DFT results

| crystal | symmetry | system | functional | remark | result |
|---|---|---|---|---|---|
| 2H-WS2 | - | germanium substituting for tungsten | r2SCAN+rVV10 with HSE06 band edges | - | acceptor ionization energy (0/−1) 0.35 eV; transition level ε(0/−1) measured down from the CBM 1.23 eV; transition level ε(−1/−2) measured from the VBM 0.92 eV; transition level ε(−1/−2) measured down from the CBM 0.66 eV |
| InGaZnO4 | P2/m | Al on Zn's site next to interstitial O, with its cations ordered, in its lowest form at each charge | r2SCAN | not checked against measurements | transition level ε(+1/−1) measured from the VBM 0.94 eV; pressure coefficient of ε(+1/-1) − EV -16 meV/GPa; shift per unit pressure of the (+1/-1) trap depth measured from the conduction band edge, EC − ET 35 meV/GPa |
| h-BN | P63/mmc | Mo on B's site | HSE06 | less sure for a partly filled d or f shell; a charge may not be stable; the host's gap may be too narrow | transition level ε(−1/−2) measured from the VBM 5.30 eV; transition level ε(−1/−2) measured down from the CBM 0.21 eV |
| free-standing single layer of 2H-MoTe2 with one Mo atom removed | - | - | r2SCAN+rVV10 with spin–orbit coupling | such values missed their lab check | transition level ε(−1/−2) measured from the VBM 1.36 eV; transition level ε(−1/−2) measured down from the CBM -0.33 eV; vacuum-referenced (-1/-2) charge transition level -3.58 eV |